Q: What does DFT (PBEsol) give for Fe incorporated on the Ir sublattice in lanthanum iridium germanide La2IrGe3 [Fmmm] (1 out of 4)?
A: The substitutional energy is 1.28 eV.

Q: What does DFT (PBEsol) give for vanadium incorporated on the Ta sublattice (next to 12 Co) in Ta-Rh-Co compound Ta3RhCo8 [P2/m] (1 out of 6)?
A: The substitutional energy is 0.47 eV.

Task: estimate the DFT (PBEsol) result for Ru incorporated on the Sn sublattice in Cu3Au-type Ni3Sn (1 out of 8).
Answer: substitutional energy 1.90 eV

Q: What does DFT-LDA give for Co substituting for Ni in NiSi2 [I4/mmm] (under -0.75% of biaxial strain in the (001) plane, 1 in 8)?
A: The substitutional energy is -0.73 eV.

Task: estimate the r2SCAN+D3(BJ) result for As incorporated on the Se sublattice (site 1 of 3) in ZrSn4S7Se3 [P3m1] (1 out of 9).
Answer: substitutional energy 1.85 eV

Task: estimate the MACE-MPA-0 (machine-learned potential) result for K incorporated on the Sr sublattice in strontium lanthanum tin oxide SrLa2SnO6 [R-3] (1 out of 4).
Answer: substitutional energy 3.00 eV

Q: What does DFT (PBEsol) give for Al incorporated on the Zn sublattice in zinc nitride ZnN6 [P1] (1 out of 4) (remark: doubtful: it relaxed to a cell whose proportions differ from the given one's by over 8%)?
A: The substitutional energy is -0.70 eV.

Task: estimate the DFT (PBEsol) result for Pb incorporated on the Sn sublattice in thoreaulite (Ta2SnO6) (1 out of 4).
Answer: substitutional energy 0.01 eV

Task: estimate the r2SCAN+SOC result for Ca incorporated on the Pd sublattice in delafossite PdCoO2 (1 out of 7).
Answer: substitutional energy -2.77 eV

Task: estimate the DFT (PBEsol) result for Cl incorporated on the S sublattice (site 2 of 3) in Hg2Zn4S3Se3 [P1] (1 out of 6).
Answer: substitutional energy 0.54 eV

Q: What does DFT (PBEsol) give for Y incorporated on the Sc sublattice (next to 5 Sb and 1 Te) in Sc4Sb3Te [Cmmm] (1 out of 16)?
A: The substitutional energy is -0.33 eV.

Q: What does BLYP give for Se incorporated on the C sublattice in magnesium carbide Mg2C [Fm-3m] (1 out of 16) (remark: doubtful: it includes the strain energy of another functional's geometry)?
A: The substitutional energy is 0.69 eV.

Task: estimate the HSE06 hybrid DFT result for Ag incorporated on the Co sublattice in cobalt aluminum silicide Co2AlSi2 [P-3m1] (1 out of 12).
Answer: substitutional energy 2.16 eV

Q: What does HSE06 hybrid DFT give for Zn incorporated on the Cr sublattice in chromium germanide Cr3Ge [Pm-3n] (1 out of 24)?
A: The substitutional energy is 0.69 eV.

Q: What does PET-OMat-S (machine-learned potential) give for Ag incorporated on the Zn sublattice (site 1 of 3) in Ca-Zn compound CaZn11 [I41/amd] (1 out of 22)?
A: The substitutional energy is -0.20 eV.

Q: What does DFT (PBEsol) give for Zn incorporated on the Ag sublattice in Ca-Au-Ag compound CaAu10Ag2 [P-1] (1 out of 4)?
A: The substitutional energy is -0.65 eV.